r2SCAN run on Ru3ZrSc2 (No. 164) finished: interband ε2 (0.5 eV) = 51, interband ε2 (0.75 eV) = 20, interband ε2 (1 eV) = 7.5, interband ε2 (1.25 eV) = 5.9, interband ε2 (1.5 eV) = 12, interband ε2 (2 eV) = 17
r2SCAN run on Sn4ZnAu3La2 (No. 115) finished: interband ε2 (0.5 eV) = 33, interband ε2 (0.75 eV) = 31, interband ε2 (1 eV) = 31, interband ε2 (1.25 eV) = 29, interband ε2 (1.5 eV) = 24, interband ε2 (2 eV) = 25
r2SCAN run on SnAgEr (No. 189) finished: interband ε2 (0.5 eV) = 18, interband ε2 (0.75 eV) = 16, interband ε2 (1 eV) = 19, interband ε2 (1.25 eV) = 24, interband ε2 (1.5 eV) = 23, interband ε2 (2 eV) = 19
r2SCAN run on Al7Ga4La3 (No. 12) finished: interband ε2 (3 eV) = 18, interband ε2 (5 eV) = 6.5
r2SCAN run on RuLa2Si3 (No. 69) finished: interband ε2 (3 eV) = 15, interband ε2 (5 eV) = 10
r²SCAN+U run on CuSbTeO6 (P-31c) finished: interband ε2 (3 eV) = 1.2, interband ε2 (5 eV) = 1.6
r2SCAN run on PdTi2As2 (No. 194) finished: interband ε2 (3 eV) = 11, interband ε2 (5 eV) = 8.7
r2SCAN run on GaAu3Zr2 (No. 69) finished: interband ε2 (3 eV) = 12, interband ε2 (5 eV) = 9.4
r2SCAN run on CaLaAgAl (F-43m) finished: interband ε2 (0.5 eV) = 36, interband ε2 (0.75 eV) = 29, interband ε2 (1 eV) = 23, interband ε2 (1.25 eV) = 17, interband ε2 (1.5 eV) = 16, interband ε2 (2 eV) = 20
r2SCAN run on AlAu2 (No. 62) finished: interband ε2 (3 eV) = 8.4, interband ε2 (5 eV) = 3.9
r2SCAN run on YIrGa4Al (P4/mmm) finished: interband ε2 (0.5 eV) = 37, interband ε2 (0.75 eV) = 38, interband ε2 (1 eV) = 34, interband ε2 (1.25 eV) = 25, interband ε2 (1.5 eV) = 21, interband ε2 (2 eV) = 20
r2SCAN run on IrMoHf2 (No. 123) finished: interband ε2 (0.5 eV) = 87, interband ε2 (0.75 eV) = 46, interband ε2 (1 eV) = 42, interband ε2 (1.25 eV) = 39, interband ε2 (1.5 eV) = 28, interband ε2 (2 eV) = 17